{"formula": "NiFe2O4", "sg": "I212121", "xc": "r²SCAN+U", "density [g/cm³]": 5.30, "measured": "NiFe2O4 (spinel, Fd-3m): density = 5.38 g/cm³ (X-ray density)"}
{"formula": "Ba3YInSb4", "sg": "P63mc", "xc": "r2SCAN meta-GGA", "density [g/cm³]": 5.54, "energy relative to competing phases [meV per atom]": 228, "cohesive energy per atom [eV/atom]": 3.50, "D(EF) [per eV per atom]": 0.25}
{"formula": "Sn2Ge", "sg": "C2/m", "case": "(310) surface", "xc": "r2SCAN meta-GGA", "surface energy [J m⁻²]": 0.80}
{"formula": "Na3Li2Fe3Zr2Ti2O15", "sg": "P3", "xc": "r2SCAN meta-GGA", "energy gain of the lowest magnetic state found (collinear or noncollinear) over the trial's own order [meV per magnetic atom]": 19.0, "frozen-geometry noncollinear (NCL) energy gain [meV per magnetic atom]": 26.5, "spin-spin angle θij of the nearest noncollinear pair [deg]": 120, "energy lowering from the most stable collinear to a non-collinear spin structure [meV per magnetic atom]": 15.6, "E(lowest coplanar or collinear) − E(noncoplanar) [meV per magnetic atom]": 0.0, "ΔE = E(FM) − E(lowest order, noncollinear included) [meV per magnetic atom]": 399}
{"formula": "CoSb2S2O4F12", "sg": "P-1", "xc": "r²SCAN+U+rVV10", "energy relative to competing phases [meV per atom]": 20}
{"formula": "BiSb", "sg": "C2/m", "xc": "r²SCAN with spin-orbit coupling", "signed inversion gap at the r2SCAN level (positive if normal, negative if inverted) [eV]": -0.56}
{"formula": "HBO2", "sg": "Pna21", "xc": "r²SCAN+rVV10", "density [g/cm³]": 2.73, "cohesive energy per atom [eV/atom]": 5.57, "measured": "HBO2 (I, cubic, P-43n): density = 2.486 g/cm³"}
{"formula": "Ca5Hf3Ge6SiTeO28", "sg": "Pm", "xc": "r2SCAN meta-GGA", "ΔHf [eV/atom]": -2.64}